1. diamond cubic silicon (Fd-3m, #227), Sb_Si-V_Si pair, Q = 0, S = 1/2, point group ~Cs: r2SCAN on HSE06 geometries (remark: the ground state is unsure) summed spin population Σρ(Sb) 0.02 electrons, summed spin population Σρ(Si) 0.98 electrons
2. scission of surface-bound Ti(NH2)F into surface-bound TiF and NH2 on the N/Ti termination of TiN(100): rev-vdW-DF2 (remark: the saddle is mainly another motion than the bond's breaking) d_TS(Ti-N), breaking bond 3.44 Å, transition-state imaginary-mode wavenumber with immobile slab atoms, sign dropped 145 cm⁻¹, net adsorbate charge at the transition state from Bader analysis 0.09 e, ZPE correction to the forward barrier -0.04 eV
3. the gas-phase reaction Sc(OH)3 → Sc(OH)2 + OH: a collision-limit estimate on ωB97M-V//PBE0-D3(BJ) (remark: not checked against measurements) upper-limit estimate of log10(k_∞ / s⁻¹) at T = 200 °C -40.9, upper-limit estimate of log10(k_∞ / s⁻¹) at T = 300 °C -30.8, upper-limit estimate of log10(k_∞ / s⁻¹) at T = 400 °C -23.7
4. W (tungsten) (Im-3m, #229), migration of the C interstitial: DFT-r2SCAN (remark: this method missed its lab check on diffusivities) migration barrier for 3D diffusion without ZPE correction 1.62 eV, activation barrier for 3D migration including zero-point vibrational energy 1.58 eV